Simulation summary

* sodium ytterbium cadmium antimonide Na2YbCdSb2 [Pmc2_1]: hybrid DFT (HSE06) calculated widest band gap in the vicinity of the Fermi level 0.812 eV, calculated E_gap (HOMO-LUMO) 0.812 eV